formula; space group; theory; V/N [A^3/atom]
Si4SnGe3; P-43m; PET-OMat-S (machine-learned potential); 23
CdHgTe2; P3m1; SevenNet-l3i5 (machine-learned potential); 37